Simulation summary

N on the O site neighboring Y on the Zr site in monoclinic ZrO₂ (charge state +1, 3-fold coordinated O site, C1 symmetry) was studied in PBEsol at r²SCAN's lattice, where its bond length N-O (at the defect) equals 1.379 Å.

gaseous Y(vinyl)3 (name: trivinylyttrium) was studied in binary-encounter-Bethe (BEB) theory on G0W0 levels//ωB97X-D3(BJ) (remark: not checked against measurements), where its electron-impact ionization rate coefficient (Maxwellian electrons, kT = 2 eV) equals 9.8e-16 m³/s, its electron-impact ionization rate coefficient (Maxwellian electrons, kT = 3 eV) equals 6.7e-15 m³/s, its electron-impact ionization rate coefficient (Maxwellian electrons, kT = 5 eV) equals 3.7e-14 m³/s and its electron-impact ionization rate coefficient (Maxwellian electrons, kT = 10 eV) equals 1.7e-13 m³/s.

The etch step (*Ge)2(*GeH)Si(OH) + HF(g) → (*Ge)(*GeH)SiF(OH) + *GeH (HF breaking the Si-Ge back bond) on dimerized Si₀.₅Ge₀.₅(100) with OH at the Si end and H at the Ge end of each dimer, on alternating sides of the row (Si center, neighbors before reaction O (1.66 Å), Ge (2.38 Å), Ge (2.39 Å) and Ge (2.46 Å), scission of the 2.38 Å bond, 1.22 nm² cell) was studied in rev-vdW-DF2//r²SCAN+rVV10 (remark: r2SCAN+rVV10 missed its lab check on barriers; one random arrangement of the alloy), where its activation barrier (from the adsorbed state) equals 1.64 eV, its transition-state energy (relative to the separated reactants) equals 0.98 eV and its reverse barrier equals 1.55 eV.

Within TASK, an O vacancy near the interface of amorphous SiO₂ on monolayer MoS₂ (site in the amorphous SiO₂ film, 6.1 Å off interface 1, CN = 2 (Si)) (remark: one site in one model; the same calculation in HSE06 missed its lab check) is found to have an effective correlation energy U (charge +1) of -0.58 eV.

An O atom (bonded to 4 Ga; 2.79 Å from the defect) at an O vacancy holding one H (charge +1; as H on metal; the missing O was bonded to 2 Ga and 1 Zn; nearest metals Ga at 1.7 Å, Zn at 3.0 Å, Ga at 3.0 Å, Ga at 3.2 Å and Ga at 3.5 Å) in amorphous oxide of Ga and Zn in the atomic ratio 2:1 was studied in r2SCAN (remark: such values missed their lab check; a learned potential made the glass; includes a lasting rearrangement of the glass), where its quadrupole coupling C_Q of ¹⁷O equals 3.42 MHz and its field-gradient asymmetry η equals 0.30.

The ligand transfer Cl* + CH3COOH → CH3COO* + HCl, which hands CH3COO to a top Mg atom (originally bonded to 5 Cl) on (101̄4) surface of MgCl₂ (cell area 1.56 nm²) was studied in transition-state theory on rev-vdW-DF2//r²SCAN+rVV10 (remark: r2SCAN+rVV10 missed its lab check on barriers; the products lie above the transition state), where its log10 of the rate of crossing the barrier in s⁻¹ (from the gas at 1 Torr, per free site, 150 °C) equals 4.3, its log10 of the rate of crossing the barrier in s⁻¹ (from the gas at 1 Torr, per free site, 250 °C) equals 3.7, its log10 of the rate of crossing the barrier in s⁻¹ (from the gas at 1 Torr, per free site, 350 °C) equals 3.3, its log10 of the rate constant of crossing the barrier in s⁻¹ (from the adsorbed state, 150 °C) equals 4.7, its log10 of the rate constant of crossing the barrier in s⁻¹ (from the adsorbed state, 250 °C) equals 6.3 and its log10 of the rate constant of crossing the barrier in s⁻¹ (from the adsorbed state, 350 °C) equals 7.3.

C on the O site neighboring an O monovacancy in α-Al₂O₃ (net spin moment: 1 μB for charge +1, 0 μB for charge 0, metastable defect configuration for charge +1) was studied in r2SCAN, where its mass-weighted displacement ΔQ between the charge states (+1/0) equals 1.45 amu^½ Å and its largest displacement of an atom between the charge states (+1/0) equals 0.13 Å.

Co solute at the Σ3 (111)[11̄0] STGB in fcc Ir (one impurity atom per 0.77 nm²) was studied in PBEsol (remark: only its sign in r2SCAN was checked against measurements), where its Rice-Wang change in the work of separation per solute atom (negative if embrittling) (solute left where the cleavage finds it) equals 0.23 eV.

Within r²SCAN+rVV10, the reaction O-ZrCl3* + H2O → O-ZrCl2(OH)* + HCl (co-reactant's ligand exchange; following O-H* + ZrCl4 → O-ZrCl3* + HCl; the grafted Zr is bonded to two O and one OH of the surface) on hydroxylated m-HfO₂(1̄11) slab carrying 2.3 terminal OH and 2.3 bridging OH groups per square nanometre (simulation cell of area 1.31 nm²) (remark: this method missed its lab check on barriers; a higher saddle may lie on the way; the barrier may be largely the molecule's release from another site) is found to have an activation barrier (from the adsorbed state) of 1.69 eV, a transition-state energy (relative to the separated reactants) of 0.18 eV, a reverse barrier (from the adsorbed products) of 0.40 eV and an overall barrier (largest rise from any state to a later one, desorption included) of 1.89 eV.

Within rev-vdW-DF2 on r²SCAN+rVV10 geometries, the reaction Te-O + H2O → Te-OH + H-O of one molecule with one Te-O bond in amorphous TeO2 (at the bond with the lowest transition state found) (remark: barely checked against measurements; a learned potential made the glass; probably about 0.2 eV too low, to judge by coupled cluster on molecules; the molecule may have easier ways to react; a higher saddle may lie on the way; includes the molecule's move from another atom, where it may react more easily) is found to have an activation barrier (from the molecule's lowest state beside the bond) of 0.46 eV.

N on O's site in amorphous In-Zn oxide (In:Zn = 1:2) (at an O site originally bonded to Zn at 2.00 Å, In at 2.08 Å, Zn at 2.09 Å, In at 2.09 Å) was studied in HISS (remark: a learned potential made the glass; not checked against measurements, and a related check on crystals missed; a single hole may be bound too weakly; one site in one model; may include the glass's own relaxation; includes a lasting rearrangement of the glass), where its transition level below conduction band (+1/0) equals 0.16 eV and its transition level above valence band (+1/0) equals 2.83 eV.

A Zn atom (bonded to 4 O at 1.96 to 2.01 Å) (the lower in coupling of 2 such) in amorphous oxide of Ga and Zn in the atomic ratio 1:5 (quenched structure 7, no defects) was studied in r2SCAN (remark: such values missed their lab check; a learned potential made the glass), where its quadrupole coupling C_Q of ⁶⁷Zn equals -10.9 MHz and its field-gradient asymmetry η equals 0.75.